Simulation summary

We ran DFT-HSE06 on As on the Bi site (As_Bi) (site 1 of 2) in orthorhombic Ba2 Bi2 O7 in Imma (on 1 of 8 sublattice sites) and found that its substitutional energy is -0.9 eV.
We ran DFT-HSE06 on Co on the Ge site (Co_Ge) in tetragonal germanium diselenide (GeSe2) in I-42d (on 1 of 10 sublattice sites) (remark: doubtful: it includes the strain energy of another functional's geometry) and found that its substitutional energy is 1.5 eV.
When Se on the Ag site (Se_Ag) in orthorhombic AgCNS (on 1 of 8 sublattice sites) is calculated with AM05 (remark: doubtful: it includes the strain energy of another functional's geometry), the substitutional energy is 1.8 eV.
We ran DFT-PBEsol on Cu on the Pd site (Cu_Pd) in rhombohedral In4 Pd3 Pt1 in R3 (on 1 of 12 sublattice sites) and found that its substitutional energy is 1.1 eV.
We ran DFT-PBEsol on W on the Zr site (W_Zr) in tetragonal As2 Mg1 Zr2 in P4/mbm (on 1 of 12 sublattice sites) and found that its substitutional energy is 3.1 eV.
When Sb on the Sn site (Sb_Sn) (site 3 of 3) in monoclinic Bi1 Mg6 Sn5 in C2/m (on 1 of 10 sublattice sites) is calculated with optB86b-vdW (remark: doubtful: it includes the strain energy of another functional's geometry), the substitutional energy is 0.0 eV.
When Hf on the Pb site (Hf_Pb) in orthorhombic lead(IV) oxide (PbO2) in Pnma (on 1 of 8 sublattice sites) is calculated with WC (remark: doubtful: it includes the strain energy of another functional's geometry), the substitutional energy is -8.2 eV.
We ran DFT-HSE06 on Hf on the Cu site (Hf_Cu) in chalcopyrite-type CuPN2 (on 1 of 10 sublattice sites) (remark: doubtful: it includes the strain energy of another functional's geometry) and found that its substitutional energy is 3.5 eV.
When Ge on the B site (Ge_B) in orthorhombic B2 Li2 S5 in Cmcm (on 1 of 8 sublattice sites) is calculated with DFT-HSE06, the substitutional energy is 1.9 eV.
We ran PET-MAD-S 1.6 (machine-learned potential) on Sb substituting for Te (next to 6 Pb) in Pb3SnSe2Te2 in R3m (1 in 8) and found that its substitutional energy is 1.0 eV.
When Cr substituting for V in BaV2P2 in I4/mmm (1 in 10) is calculated with DFT-HSE06, the substitutional energy is 1.7 eV.
When Zn on the Cu site (Zn_Cu) in orthorhombic Cu2 Ge1 Hg1 S2 Te2 in Fmm2 (on 1 of 8 sublattice sites) is calculated with r2SCAN-L (remark: doubtful: it includes the strain energy of another functional's geometry), the substitutional energy is -0.3 eV.
When P on the Se site (P_Se) (site 2 of 2) in hexagonal zirconium diselenide (ZrSe2) in P6_3/mmc (on 1 of 24 sublattice sites) is calculated with r2SCAN+D3(BJ), the substitutional energy is 1.6 eV.
When S on the Te site (S_Te) (site 1 of 2) in mitrofanovite Pt3Te4 in R-3m (on 1 of 16 sublattice sites) is calculated with PET-OMat-S (machine-learned potential), the substitutional energy is 0.4 eV.
We ran DFT-r2SCAN on Lu on the Sc site (Lu_Sc) (4-fold site) in tetragonal Ag1 Sc5 Se8 in I-4m2 (on 1 of 10 sublattice sites) and found that its substitutional energy is -0.2 eV.
When Sb substituting for Te in Mo3S3Se2Te in P3m1 (1 in 4) is calculated with DFT (LDA) (remark: doubtful: it includes the strain energy of another functional's geometry), the substitutional energy is 0.8 eV.
We ran OFR2 on Si on the Ge site (Si_Ge) (next to 6 Pd and 3 Sc) in trigonal Ge1 Pd1 Sc1 in P31m (on 1 of 9 sublattice sites) (remark: doubtful: it includes the strain energy of another functional's geometry) and found that its substitutional energy is -0.3 eV.
We ran MS0 on Ta on the vanadium site (Ta_V) in cubic Te1 V3 in Pm-3n (on 1 of 24 sublattice sites) (remark: doubtful: it includes the strain energy of another functional's geometry) and found that its substitutional energy is 0.6 eV.
When Hg on the In site (Hg_In) (next to 4 As) in tetragonal As4 In5 N1 in I-4 (on 1 of 20 sublattice sites) is calculated with DFT-HSE06, the substitutional energy is 1.7 eV.
We ran DFT-HSE06 on Ga substituting for Mg in wurtzite MgSe in P63mc (1 in 24) and found that its substitutional energy is 2.7 eV.
We ran DFT-PBEsol on Sn substituting for Sb (5-fold site) in Sr2Rh4BiSb3 in C222 (1 in 9) and found that its substitutional energy is 0.3 eV.
We ran DFT-HSE06 on Sb substituting for Hf in Hf2S in P63/mmc (1 in 16) and found that its substitutional energy is 1.7 eV.
We ran DFT-r2SCAN on Li on the Zn site (Li_Zn) in hexagonal C2 Nb4 Sn1 Zn1 in P-6m2 (on 1 of 4 sublattice sites) and found that its substitutional energy is 1.1 eV.
When Zn on the Si site (Zn_Si) in tetragonal Hf3 Si2 in P4/mbm (on 1 of 12 sublattice sites) is calculated with DFT-r2SCAN, the substitutional energy is 1.6 eV.
We ran DFT-PBEsol on O on the N site (O_N) (site 3 of 3) in monoclinic As1 Ga2 N1 in Pm (on 1 of 6 sublattice sites) and found that its substitutional energy is -2.6 eV.
When As on the Si site (As_Si) (site 9 of 10) in trigonal Ge1 Si10 Sn1 in P3m1 (on 1 of 40 sublattice sites) is calculated with r2SCAN+SOC, the substitutional energy is 0.5 eV.
We ran r2SCAN+SOC on Cd on the Ga site (Cd_Ga) (site 6 of 6) in rhombohedral ordered In0.25Ga0.75P0.875As0.125 in R3m (on 1 of 18 sublattice sites) (remark: doubtful: it includes the strain energy of another functional's geometry) and found that its substitutional energy is 1.5 eV.
When Zn on the Ga site (Zn_Ga) in trigonal ordered Ga0.5Al0.5As in P-3m1 (on 1 of 9 sublattice sites) is calculated with DFT-r2SCAN, the substitutional energy is 0.1 eV.
We ran DFT-r2SCAN on Hf on the Zr site (Hf_Zr) in tetragonal Ag1 Co1 Zr4 in P4/mcc (on 1 of 16 sublattice sites) and found that its substitutional energy is 0.0 eV.
We ran TM on As on the N site (As_N) (site 1 of 4) in tetragonal C1 Hf4 N4 Zr1 in I4mm (on 1 of 20 sublattice sites) (remark: doubtful: it includes the strain energy of another functional's geometry) and found that its substitutional energy is 5.0 eV.
We ran AM05 on Zn on the Pd site (Zn_Pd) in orthorhombic ordered NbPd2In0.5Ga0.5 in Pmmm (on 1 of 16 sublattice sites) (remark: doubtful: it includes the strain energy of another functional's geometry) and found that its substitutional energy is 0.9 eV.
When Sn on the Mn site (Sn_Mn) in Heusler MnCo2Ge (on 1 of 8 sublattice sites) is calculated with DFT-r2SCAN, the substitutional energy is 2.4 eV.